Calculated properties

Within r²SCAN, Ca₅Pd₄In in P4/mmm is found to have a nearest-neighbour Ca–Pd distance of 3.03 Å and a nearest-neighbour Ca–In distance of 3.30 Å.